rev-vdW-DF2 predicts that TiMoS4 (space group P-6m2) (ε_biax = -1% in the (0001) plane) has an electronic density of states near the Fermi level (within about 0.2 eV) of 0.245 states/eV per atom, an E(ε) − E(0) of 3.018 meV/atom and a mean in-plane stress (negative in compression) of -2.452 GPa.
PBEsol predicts that In4AlN4Sb (space group R3m) (ε_biax = +1% in the (0001) plane) has an electronic density of states near the Fermi level (within about 0.2 eV) of 0.144 states/eV per atom, an E(ε) − E(0) of 2.029 meV/atom and a mean in-plane stress (negative in compression) of 2.105 GPa.
HSE06 predicts that B2 PdIn has an electronic density of states near the Fermi level (within about 0.2 eV) of 0.249 states/eV per atom and a Fermi velocity averaged over the Fermi surface of 14.46 10⁵ m/s.
r2SCAN predicts that Pt5ZnAl2 (space group Cmmm) has an electronic density of states near the Fermi level (within about 0.2 eV) of 0.157 states/eV per atom.
TPSS gives B19 VPt (space group Pmma) an electronic density of states near the Fermi level (within about 0.2 eV) of 1.003 states/eV per atom and a Fermi velocity averaged over the Fermi surface of 3.169 10⁵ m/s.
PBEsol predicts that Cu6Sn (space group R-3m) has an electronic density of states near the Fermi level (within about 0.2 eV) of 0.289 states/eV per atom.
GAM predicts that Ni4AgGa (space group Cmmm) has an electronic density of states near the Fermi level (within about 0.2 eV) of 1.200 states/eV per atom.
PBEsol predicts that CsMg2Cu2As3 (space group Pmmm) (under 1 GPa pressure) has an electronic density of states near the Fermi level (within about 0.2 eV) of 0.437 states/eV per atom.
r²SCAN+D3(BJ) gives Sn3S4Te2 (space group P3m1) an electronic density of states near the Fermi level (within about 0.2 eV) of 0.224 states/eV per atom.
r2SCAN predicts that FeCo5Al4 (space group P4/mmm) (under 20 GPa pressure) has an electronic density of states near the Fermi level (within about 0.2 eV) of 0.250 states/eV per atom, a degree of spin polarisation around E_F of 55.01 % and a maximum atom-resolved spin moment of 2.927 μB.
r2SCAN predicts that ordered W0.5Mo0.5IrRu2 (space group Amm2) has an electronic density of states near the Fermi level (within about 0.2 eV) of 0.618 states/eV per atom, a modulus of rigidity (Hill average) of 205.7 GPa, a Young's modulus (Voigt–Reuss–Hill average) of 514.9 GPa, a Poisson's ratio (Voigt–Reuss–Hill average) of 0.252, a polycrystalline longitudinal sound velocity of 6.281 km/s and a v_t (polycrystal) of 3.618 km/s.
r2SCAN predicts that Ga3SbAs4 (space group P3m1) has an electronic density of states near the Fermi level (within about 0.2 eV) of 0.275 states/eV per atom.
PBEsol+U+SOC gives LaRu2Si2 (space group I4/mmm) (lattice parameters set to URu2Si2 values) an electronic density of states near the Fermi level (within about 0.2 eV) of 0.461 states/eV per atom.
optB86b-vdW gives La2FeIr4Pb3 (space group P-4m2) an electronic density of states near the Fermi level (within about 0.2 eV) of 0.781 states/eV per atom, a degree of spin polarisation around E_F of -29.97 % and a maximum atom-resolved spin moment of 2.791 μB.
LDA predicts that Ca2ReO4 (space group I4/mmm) has an electronic density of states near the Fermi level (within about 0.2 eV) of 0.270 states/eV per atom.
vdW-DF3-opt1 predicts that ZnNiN (space group P4/mmm) (remark: doubtful: the average over energy may be far from the value at the Fermi level itself, and can even change the other way) has an electronic density of states near the Fermi level (within about 0.2 eV) of 0.750 states/eV per atom.
WC gives Ga3AlN3As (space group Pm) an electronic density of states near the Fermi level (within about 0.2 eV) of 0.052 states/eV per atom.
LDA gives Pd8Ag (space group I4/mmm) an electronic density of states near the Fermi level (within about 0.2 eV) of 1.864 states/eV per atom.
HSE06 predicts that L12 Pt3Ag (space group Pm-3m) (remark: doubtful) has an electronic density of states near the Fermi level (within about 0.2 eV) of 0.550 states/eV per atom.
r2SCAN predicts that Li7Au2 (space group P-31m) has an electronic density of states near the Fermi level (within about 0.2 eV) of 0.314 states/eV per atom.
r2SCAN gives Ta5Mn3 (space group P4/mmm) (under uniaxial strain of +2.25% in the [001] direction) an electronic density of states near the Fermi level (within about 0.2 eV) of 0.321 states/eV per atom, an E(ε) − E(0) of 7.330 meV/atom and an applied uniaxial stress (σ > 0 for tension) of 6.714 GPa.
LDA predicts that MoTa2Se3Te3 (space group P3m1) has an electronic density of states near the Fermi level (within about 0.2 eV) of 0.526 states/eV per atom.
r2SCAN gives Rb2N2F (space group C2/m) ([001], [010] shear strain component = +2.4%) an electronic density of states near the Fermi level (within about 0.2 eV) of 0.484 states/eV per atom, an E(ε) − E(0) of 0.514 meV/atom and a shear stress of 0.313 GPa.
OFR2 gives ScInCS (space group P2/m) (under uniaxial strain of +0.5% in the [001] direction) an electronic density of states near the Fermi level (within about 0.2 eV) of 0.145 states/eV per atom.